hexagonal MoSeTe (P-6m2, No. 187), -3% biaxial strain in the (0001) plane
functional: rVV10
strain energy E$_{s}$: 23.15 meV/atom
average in-plane stress (tensile positive): -5.478 GPa